{"compound": "N interface diffusion at the Rh(111) ∥ TaN(0001) CSL interface (WC-type TaN, Ta termination)", "system": "near-coincidence 16:13 cell, rotated through 13.9°, TaN layer under 1.5% and 1.5% in-plane strain", "method": "RPBE", "remark": "the same calculation in r2SCAN missed its lab check; an idealized interface", "energy of the substitutional N above the most stable state of N there [eV]": 1.09, "energy of the interstitial N above the most stable state of N there [eV]": 0.00}